formula, symmetry, case, method, remark, heat of formation [eV atom⁻¹], observed
GeHf₃O₈, Pmmm, -, DFT (PBEsol), -, -3.11, -
GeSe2, -, sheet, r2SCAN meta-GGA, -, -0.14, -
ordered Ti₀.₂₅Zr₀.₇₅O₂, I4/mmm, -, SevenNet-l3i5 (machine-learned potential), -, -3.12, -
SrSnO₂, Cmc2₁, -, rVV10, -, -2.15, -
SnGe₂O₆, C2, -, vdW-DF-cx, doubtful: it includes the strain energy of another functional's geometry, -1.54, -
AuAlO2, R-3m, -, r2SCAN meta-GGA, doubtful: it includes the strain energy of another functional's geometry, -1.83, -
TiAl (titanium aluminide), Pnma, -, DFT (PBE), -, -0.40, TiAl (P4/mmm): formation enthalpy = -75 kJ/mol
MoReSe₄, P6̄m2, -, PBE+D3(BJ), -, -0.39, -
Na₅FeF₈, R3̄m, -, PBE+U, -, -2.90, -
LaSrBi, Imm2, -, PET-MAD-S 1.6 (machine-learned potential), -, -0.84, -
TeMoO6, P4mm, -, WC, -, -1.09, -
HfTiRuN₃, P3m1, -, DFT (PBE), -, -0.91, -